When LuTaO4 (lutetium tantalate) (Cmc21) is calculated with optB86b-vdW, the computed band gap is 3.59 eV.
We ran AM05 on BaZnO2 (barium zincate) (Cmcm) and found that its computed band gap is 2.32 eV.
When BaSr2MgTe4 (Cmmm) is calculated with HSE06 hybrid DFT, the computed band gap is 2.29 eV.
We ran HISS on CoAgTe4 (P2/m) (pressure: 1 GPa) and found that its computed band gap is 0.00 eV.